Crystal & System & Method & Remark & (0/-1) charge transition level above the VBM of 4H-SiC [eV] \\
\hline
substitutional B on the Si site with added H near the SiO2/4H-SiC{0001} interface & 3.7 Å into the 4H-SiC from interface 1, the Si face, (0001), of 4H-SiC against SiO2 & HSE06 hybrid DFT & one site in one model; one charge is only metastable; this method missed its lab check & 3.51 \\